Computed values

rMS-RPBEl run on Pd3V, film with its surfaces parallel to the (111) planes, thickness of about 11 Å, with substitution of the outermost Pd by Pt finished: magnetic moment = 0.25 μ_B/atom